Simulation summary

Au2HfAl [Fm-3m], r2SCAN structure; r2SCAN with spin–orbit coupling + Boltzmann transport with a constant mean free path (remark: the same calculation in r2SCAN missed its lab check; the lattice has imaginary phonons at 295 K in one or more functionals); normal Hall coefficient at 295 K (low field, negative for n-type conduction) -3.76 ×10⁻¹⁰ m³/C
LuZn3 [Pnma, orthorhombic], geometry optimized at the r²SCAN level, axis convention b < a < c; LAK + Boltzmann transport with a constant relaxation time (remark: the same calculation in r2SCAN missed its lab check on Hall coefficients for a constant mean free path; a component's sign depends on the scattering that is assumed); initial slope dρ_H/dB of the ordinary Hall resistivity for B ∥ a at 295 K (negative if electron-like) 5.67 ×10⁻¹⁰ m³/C; 295 K ordinary Hall coeff. (low field, B along b, − for electrons, + for holes) 0.113 ×10⁻¹⁰ m³/C; low-field ordinary RH (295 K, H ∥ c) 4.17 ×10⁻¹⁰ m³/C; directional mean of the ordinary Hall coefficient for ωcτ ≪ 1 at 295 K (RH < 0 for electrons) 3.32 ×10⁻¹⁰ m³/C
Li2AgGe [R-3m, rhombohedral], relaxed using the r2SCAN functional; LAK + Boltzmann transport with a constant relaxation time (remark: the same calculation in r2SCAN missed its lab check on Hall coefficients for a constant mean free path; so anisotropic that a polycrystal's value can lie far from the mean); initial slope dρ_H/dB of the ordinary Hall resistivity for B ∥ a at 295 K (negative if electron-like) 0.783 ×10⁻¹⁰ m³/C; low-field ordinary RH (295 K, H ∥ c) 4.28 ×10⁻¹⁰ m³/C; directional mean of the ordinary Hall coefficient for ωcτ ≪ 1 at 295 K (RH < 0 for electrons) 1.95 ×10⁻¹⁰ m³/C
CrP2 [C2/m, monoclinic], r2SCAN-relaxed structure, b < c < a; LAK + Boltzmann transport with a constant relaxation time (remark: the same calculation in r2SCAN missed its lab check on Hall coefficients for a constant mean free path; a component's sign depends on the scattering that is assumed; so anisotropic that a polycrystal's value can lie far from the mean); directional mean of the ordinary Hall coefficient for ωcτ ≪ 1 at 295 K (RH < 0 for electrons) -8.48 ×10⁻¹⁰ m³/C
BaCd2 [Imma, orthorhombic], crystal structure from r²SCAN, cell edges a, b, c in order of increasing length; LAK + Boltzmann transport with a constant mean free path (remark: the same calculation in r2SCAN missed its lab check; the mean Hall coefficient's sign depends on the scattering that is assumed); initial slope dρ_H/dB of the ordinary Hall resistivity for B ∥ a at 295 K (negative if electron-like) -6.74 ×10⁻¹⁰ m³/C; 295 K ordinary Hall coeff. (low field, B along b, − for electrons, + for holes) 4.46 ×10⁻¹⁰ m³/C; low-field ordinary RH (295 K, H ∥ c) -12.0 ×10⁻¹⁰ m³/C; directional mean of the ordinary Hall coefficient for ωcτ ≪ 1 at 295 K (RH < 0 for electrons) -4.76 ×10⁻¹⁰ m³/C
Hf2Ag [I4/mmm, tetragonal], relaxed using the r2SCAN functional; HSE06 + Boltzmann transport with a constant mean free path (remark: the same calculation in r2SCAN missed its lab check); initial slope dρ_H/dB of the ordinary Hall resistivity for B ∥ a at 295 K (negative if electron-like) 5.77 ×10⁻¹⁰ m³/C; low-field ordinary RH (295 K, H ∥ c) 2.94 ×10⁻¹⁰ m³/C; directional mean of the ordinary Hall coefficient for ωcτ ≪ 1 at 295 K (RH < 0 for electrons) 4.82 ×10⁻¹⁰ m³/C
Ni3Sn2 [Pnma], r2SCAN structure, axes b < a < c; HSE06 + Boltzmann transport with a constant relaxation time (remark: the same calculation in r2SCAN missed its lab check on Hall coefficients for a constant mean free path); initial slope dρ_H/dB of the ordinary Hall resistivity for B ∥ a at 295 K (negative if electron-like) 0.939 ×10⁻¹⁰ m³/C; 295 K ordinary Hall coeff. (low field, B along b, − for electrons, + for holes) 2.05 ×10⁻¹⁰ m³/C; low-field ordinary RH (295 K, H ∥ c) -0.904 ×10⁻¹⁰ m³/C; directional mean of the ordinary Hall coefficient for ωcτ ≪ 1 at 295 K (RH < 0 for electrons) 0.695 ×10⁻¹⁰ m³/C
Hf3Ir5B2 [P4/mbm], r2SCAN structure; PBEsol + Boltzmann transport with a constant relaxation time (remark: the same calculation in r2SCAN missed its lab check on Hall coefficients for a constant mean free path; a component's sign depends on the scattering that is assumed; so anisotropic that a polycrystal's value can lie far from the mean; numerically unsure, as it hardly conducts in one direction); initial slope dρ_H/dB of the ordinary Hall resistivity for B ∥ a at 295 K (negative if electron-like) 0.129 ×10⁻¹⁰ m³/C; low-field ordinary RH (295 K, H ∥ c) -52.0 ×10⁻¹⁰ m³/C; directional mean of the ordinary Hall coefficient for ωcτ ≪ 1 at 295 K (RH < 0 for electrons) -17.2 ×10⁻¹⁰ m³/C